{"compound": "Lu2Te3", "space_group": "Fddd", "method": "r2SCAN meta-GGA", "ρ_calc [g/cm³]": 7.31, "energy above the convex hull of competing phases [meV/atom]": -149, "atomisation energy per atom [eV/atom]": 4.65, "experimental value": "density 7.8 g/cm³ (orthorhombic, 298 K)"}